* a 3-layer stack of α-In2Se3-type In2S3 (fourfold side down) in AbBcA BaAcB AbBcA stacking, sites lettered from the bottom, anions in capitals: r2SCAN+rVV10 (remark: not checked against measurements; rough, as the gap is nearly or fully closed) areal binding energy per interlayer interface 16.96 meV Å⁻², change in electrostatic potential from the bottom vacuum to the top vacuum -3475.4 mV, vertical 2D polarization (up is positive) -30.772 pC/m
* fluorinated monoclinic HfO2(-111), with 18.3 F per nm², reaction Hf* + DME(g) → Hf(DME)* (DME = 1,2-dimethoxyethane) at a top Hf atom (originally bonded to 6 F; already out on the surface, 6.3 Å from its lattice site), in a rebuilt form of the surface, 1.31 nm² cell: HSE06-D3(BJ)//r2SCAN+rVV10 (remark: not checked against measurements; includes a rearrangement of the surface; the surface has many rebuilt forms, and lower ones may exist; the surface is metastable, as it has a lower form) reaction energy ΔE for taking up the ligand -2.35 eV
* cobalt disilicide in #225, fluorite-type structure, under a constant hydrostatic tension of 2 GPa, in shear on (001) along [110], other stresses relaxed, stress and strain counted from the hydrostatic state: DFT-r2SCAN (remark: past the first instability in r2SCAN) strain perpendicular to the slip plane at a shear strain of 14% -1.4 %
* 1L MoS2 covered by amorphous Al2O3, O atom (bonded to 2 Al at 1.71 to 1.72 Å with an angle of 116°; 0.0 Å from the defect's centre; 1.1 Å into the amorphous Al2O3 from the interface) at an O dangling bond (backed by two Al) (charge -1; 1.1 Å into the amorphous Al2O3 from the interface) in a stack: HSE06 ΔSCF on HSE06+D3(BJ) geometries (remark: atoms' shifts narrowly missed their lab check; one small model of the interface; includes a wider rearrangement of the stack; not converged with the cell's size) ΔBE (O 1s, same atom, with defect minus without) -2.88 eV
* m-zirconium dioxide, Ti-on-Zr substitution paired with the O vacancy (Ti_{Zr}–V_{O}), charge 0, spin 1, on the O site with 3 Zr at a mean 2.09 Å, about C1 symmetry, nucleus: O with 4 Zr at 2.13 to 2.36 Å, 4.38 Å from the atom with the most spin: PBEsol on HSE06 geometries ¹⁷O isotropic hyperfine coupling constant -1.67 MHz, ¹⁷O dipolar hyperfine coupling T (A∥ = a_iso + 2T) -1.41 MHz, ¹⁷O quadrupolar coupling constant CQ -0.80 MHz, Voronoi spin population of the atom 0.049 electrons
* bare Si0.5Ge0.5(100), with buckled dimers (p(2×2)), I atom (bonded to Si, and to Si of the surface) of intact adsorbed SiH2I2, coverage 0.82 per nm²: PBEsol ΔSCF on r2SCAN+rVV10 geometries (remark: its lab check passed, but had no case like this; one random arrangement of the alloy; at best metastable, as a reacted form is lower) binding energy Eb of the iodine 3d5/2 level with respect to the vacuum level of the surface without adsorbates (calibrated to one measured line) 625.74 eV
* normal spinel magnesium aluminum oxide, interstitial Ar (Ar_{i}): DFT-r2SCAN QTAIM charge of the Ar atom with the defect in the +2 charge state -0.09 e, QTAIM charge of the Ar atom with the defect in the +1 charge state -0.09 e, QTAIM charge of the Ar atom with the defect in the 0 charge state -0.10 e
* gas-phase abstraction Ru(cod)(CO)3 + NH2 → Ru(cyclo[CH2CH2CHCHCH2CHCHCH])(CO)3 + NH3, cod: 1,5-cyclooctadiene: r2SCAN-D4//ωB97X-D3(BJ) (remark: the same calculation in ωB97M-V missed its lab check on activation energies) enthalpy of the doublet transition state relative to the separated reactants at 298 K -14.9 kJ/mol
* bare β-Ga2O3 (010) surface, surface Ga atom (bonded to 3 O, and to N of the adsorbate; 0.2 Å below the adsorbate-free surface's top heavy atom) beside reacted trisilylamine (split into H8NSi3 (on Ga and O) and H (on Ga)), coverage 0.73 per nm²: r2SCAN ΔSCF on r2SCAN+rVV10 geometries (remark: its lab check passed, but had no case like this; the surface is metastable, as it has a lower form; its calibration, in a metal, may not carry over; other products may be lower) binding energy Eb of the gallium 2p3/2 level with respect to the vacuum level of the surface without adsorbates (calibrated to one measured line) 1123.19 eV
* otherwise H-terminated Si(001)-2×1, band of the Si-H stretch of SiH bonded to three Si (one mode per cell) at the reacting site after the step Ge2H6(g) → Ge2H5* + H* (at the two atoms of one dimer (bare Si and bare Si)), 2.4 nm² cell: r2SCAN+rVV10 (remark: the product may have lower forms) average length of the bonds undergoing the stretching vibration 1.493 angstrom, bond-parallel Cartesian force constant k∥ between the two bonded atoms 16.1 eV/Å²
* reaction Ni(tmeda)* → Ni* + tmeda* on Al-terminated Ni2Al3(10-11), tmeda: tetramethylethylenediamine: rev-vdW-DF2 (remark: the surface itself rearranges) breaking Ni-N bond distance at the TS 2.75 angstrom, rigid-slab imaginary frequency at the first-order saddle point, given as a positive number 81 cm-1, net Bader charge of the adsorbate at the transition state -1.72 e, E_ZPE(TS) − E_ZPE(IS) -0.02 eV
* 4H-silicon carbide, Cl-on-C substitution paired with interstitial F (Cl_{C}–F_{i}), on the hexagonal site of C, net spin 1 μB at charge +1 and 0 μB at charge 0: DFT-r2SCAN (remark: depends on the cell's size; this method missed its lab check) (+/0) donor level above the valence band 2.09 eV, (+/0) donor level below the conduction band 0.52 eV
* Si vacancy with added 4 H near the interface of SiO2 on the polar faces of 4H-SiC, 0.7 Å into the 4H-SiC from interface 1, the Si face, (0001), of 4H-SiC against SiO2: DFT-HSE06 (remark: one site in one model; the defect moves or rebonds away from this site; includes a wider rearrangement of the stack; not checked against measurements) total energy gain from adding 4 free H atoms, charge state 0 throughout 15.51 eV, binding energy (positive if bound) relative to 4 free H atoms (Fermi level at the VBM of 4H-SiC) 12.11 eV, binding energy (positive if bound) relative to 4 free H atoms (Fermi level at mid-gap of 4H-SiC) 14.85 eV
* amorphous SiOCN with 11% H (modelled as Si40O40N18C10H14), reaction Si-O + H2S → Si-SH + H-O of one molecule with one Si-O bond, at one 1.63 Å bond picked for a low transition state, with the attacked Si bonded to 4 O, and the leaving O to 2 Si at an angle of 144° to the bond: PBE0-D3(BJ) on r2SCAN+rVV10 geometries (remark: not checked against measurements; the glass is a bond-switching model) energy of the pre-reaction complex relative to the gas-phase molecule and the bare glass -0.67 eV
* bare tetragonal SrTiO3(001), SrO-ended, ordered monolayer of the thiol C4H10S (R-SH → RS* + H*, R = butyl, H* on a surface anion): BEEF-vdW on rev-vdW-DF2 geometries (remark: this kind of calculation missed its lab check; at one density or more, protons moved, so the layer isn't quite the equation's product) more stable of the coverages 3.3 and 4.95 by energy per molecule 3.30 molecules/nm²
* aqueous-phase reaction of OH⁻ with GeH2(GeH3)-GeH3 (Ge cluster model) that breaks the Ge-Ge bond, 4 further explicit waters, etchant at 1 mol/L, direct path with no adduct: ωB97M-V/C-PCM//B3LYP-D4 (remark: this method missed its lab check; the change with temperature is unreliable; ωB97M-V's barriers for Ge and SiGe are far above those from measured etch rates) log₁₀(k_TST/s⁻¹) per bond (80 °C, [etchant] = 1 M) -3.7
* a-Si2N2O with 1.7 NH2/nm², 3.4 OH/nm² and 3.4 NH/nm², B atom (bonded to 3 Cl, and to O of the surface) of intact adsorbed BCl3, coverage 0.85 per nm²: r2SCAN on r2SCAN+rVV10 geometries (remark: one small patch, and a learned potential made the glass; the surface is metastable, as it has a lower form; a bond of the surface opens) Q_Bader of B (ground state) 2.14 e, Bader charge of B with the core hole (hole charge included) 1.06 e, increase in the adsorbate's Bader electron population with the core hole (an overestimate of the charge transfer) 0.41
* Ge dangling bond with three Ge back-bonds in the near-interface region of Ge(001) covered by GeO2, 0.9 Å into the Ge from interface 1, total charge 0, reaction: Ge• + HCl → Ge-Cl + H: LC-ωPBE (remark: one path at one site in one model; an end point may not be fully relaxed; may include a change elsewhere in the stack; not checked against measurements) energy barrier from the initial state to the transition state 1.52 eV, barrier height for the reverse reaction 0.59 eV, energy difference between final and initial states, E_f − Ei 0.92 eV
* carbon in #227, substitutional B impurity paired with a native C interstitial (B_{C}–C_{i}), charge 0, C1 but nearly Cs symmetry: RPBE at r2SCAN's lattice minimum C-C bond distance at the defect site 1.264 angstrom, mean separation of the defect's boron atom from 3 neighbouring carbon atoms 1.555 angstrom
* Sn_3 on monolayer h-BN, lowest form found, unreacted with the surface: DFT-PBEsol (remark: the same calculation in r2SCAN+rVV10 missed its lab check) energy released per atom when isolated adatoms aggregate into the cluster (positive if exothermic) 1.61 eV, single-atom removal energy, referenced to an isolated adatom on the surface 2.81 eV
* reaction of adsorbed 1,5-cyclooctadiene with adsorbed O to give cyclo[CCH2CH2CHCHCH2CH2CH]* and OH* on Ir(100), cod: 1,5-cyclooctadiene: RPBE//rev-vdW-DF2 (remark: not checked against measurements) ΔE_rxn (species adsorbed separately) -0.13 eV
* the reaction SiCl2F* → SiClF* + Cl* on Si-terminated HfSi(210) (axes b < c < a): RPBE//rev-vdW-DF2 activation energy from the adsorbed reactant 0.08 eV
* aqueous oxidation of the Si-Si bond of SiH2-SiH2 in the ring SiH2(SiH2)4 (a cluster model of amorphous silicon) by peracetic acid, 3 further explicit waters, etchant at 1 mol/L, multistep oxidation: PBE0-D3(BJ)/SMD//B3LYP-D4 (remark: this method missed its lab check; in ωB97M-V/SMD it lies below a neighboring minimum, so is no barrier from that side) Gibbs free energy of the first transition state (Si-O bond formation and 3 H transfers) relative to the separated reactants at 25 °C 90.8 kJ/mol
* Pt(MeCp)Me3 adsorbed on aminated monoclinic HfO2(001), with 3.8 bridging NH2 and 3.8 bridging OH per nm², coverage 0.95 per nm², intact: r2SCAN+rVV10 (remark: the surface is metastable, as it has a lower form) Bader net charge on the adsorbed molecule or its fragments -0.01 e, vacuum-level change caused by the adsorbate -0.14 eV
* monoclinic (P21/c) Hf0.5Zr0.5O2 with Y on 12.5% of cation sites and F on 6.25% of anion sites, stress-free, one quasi-random Hf14Zr14Y4O60F4 cell: DFT-r2SCAN (remark: not checked against measurements) direction-averaged optical permittivity 4.47
* β-Si3N4(0001) with 6.0 NH2 and 6.0 NH per nm², band of the rock of NH2 bonded to Si (mixed with the antisymmetric Si-N stretch of NH bonded to two Si; the 3rd highest in wavenumber of 3 such; one mode per cell) at the reacting site before the step N-H* + N-Hf(NH2)3* → (N)2Hf(NH2)2* + NH3 (earlier: HfCl4 binds at N-H and loses Cl as HCl, then NH3 replaces the grafted group's Cl with NH2, releasing HCl (three times)), 1.5 nm² cell: r2SCAN+rVV10 (remark: less sure, as it couples to atoms that were held) fraction of the band's vibrational character from the assigned motion 61 %
* amorphous indium-gallium oxide (2:1 In:Ga), O atom (of a hydroxyl; neighbours In at 2.15 Å (which has 5 O), In at 2.20 Å (6 O), In at 2.25 Å (6 O); H at 0.986 Å; 0.99 Å from the defect) at interstitial H (charge +1; as a hydroxyl; nearest metals In at 2.5 Å, In at 2.7 Å, Ga at 2.7 Å, In at 2.7 Å and In at 2.9 Å), 1 eV broadening, energy scale calibrated to ZnO's measured peak: r2SCAN with a full core hole (remark: not checked against measurements; a learned potential made the glass) O K-edge XANES peak height (absolute cross section, peak 1 of 4) 0.99 Mb, peak absorption cross section at the oxygen K edge (2nd peak out of 4) 1.26 Mb, absolute height of the 3rd of 4 oxygen K-edge absorption peaks 0.83 Mb, O K-edge absorption cross section at the 4th of 4 peaks 0.80 Mb
* Sn at the Ir(111)‖3C-SiC(111) coincidence interface, SiC being Si-terminated, one solute atom per 0.77 nm², matched at 4:3 surface cells, rotated by 30°, SiC strained by 1.9% and 1.9%: DFT-r2SCAN (remark: not checked against measurements; an idealized interface, with no sites tried inside the SiC; the conductor would break within itself first; includes a transfer of charge that parted faces wouldn't have) surface segregation energy E_seg^surf relative to substitution in bulk Ir, solute on the SiC fracture surface (negative if bound) -1.90 eV
* orthorhombic (Pca2_1) Hf0.5Zr0.5O2(001) ferroelectric capacitor with O-terminated RuO2(100) electrodes at zero bias, 8 cation planes thick, ordered alloy, rutile RuO2 strained to fit the film, abrupt single-domain model, polarization counted from cubic fluorite, with 1/2 N added for each outermost cation at its top interface, polarized toward the top interface: RPBE on r2SCAN+rVV10 geometries (remark: the same calculation in HSE06 missed its lab check; sensitive to spin) Schottky barrier for electrons ΦBn (P away from the contact) 3.32 eV, electron SBH at the interface on the head side of the polarization vector 3.03 eV, φBp at the interface where P points from the electrode into the film 0.89 eV, hole Schottky barrier height with polarization pointing toward the interface 1.18 eV
* zinc-blende SiC (3C, F-43m) with 3.12% Pb substitution on the C sublattice (1.5×10²¹ dopants/cm³), periodic array of neutral dopants, at the undoped r2SCAN lattice, no spin-orbit coupling: LAK on r2SCAN geometries (remark: not checked against measurements) number of free charge carriers in the host bands per impurity atom 0.00
* the reaction Al(CH3)3* → Al(CH3)2* + CH3* on Al/Ni-terminated NiAl(110) precovered with 3.0 (EtCp) per nm², 1.64 nm² cell: rev-vdW-DF2 (remark: this method missed its lab check on clean surfaces' barriers; the saddle has no imaginary mode on a rigid slab; the layer rearranges into a higher form than its reference, and a lower one may exist; any barrier to entering the layer is left out) ETS relative to the gas-phase reactant 0.10 eV
* hydroxylated α-cristobalite SiO2(101) (single silanols, 4.9 OH/nm²), reaction O-WF4(OH)* + H2O → O-WF3(OH)2* + HF (co-reactant's ligand exchange; following O-H* + WF6 → O-WF5* + HF and then O-WF5* + H2O → O-WF4(OH)* + HF; the grafted W is bonded to one O of the surface), 1.63 nm² cell: rev-vdW-DF2//r2SCAN+rVV10 (remark: r2SCAN+rVV10 missed its lab check on barriers) barrier height ΔE‡ referenced to the adsorbed reactant state 1.23 eV, saddle-point energy relative to the reactant asymptote 0.41 eV, reverse barrier from the adsorbed products 0.66 eV